Calculated properties

* SbTe5 (P2/m), biaxially strained by +2% in the (001) plane: OFR2 electronic density of states near the Fermi level (within about 0.2 eV) 0.464 states/eV per atom, strain-induced change in total energy 2.850 meV per atom, average in-plane stress (tensile positive) 0.756 GPa
* tantalum molybdenum tungsten boride Ta3Mo2WB6 (C2): MACE-MPA-0 (machine-learned potential) (remark: without LO-TO splitting) highest Γ-point phonon frequency 633 cm^-1
* In3AlN4 (Cm): PET-OMat-S (machine-learned potential) cell volume per atom 15.3 Å3/atom
* titanium nickel germanide TiNiGe (Pnma): vdW-DF2 (remark: without LO-TO splitting) highest Γ-point phonon frequency 270 cm^-1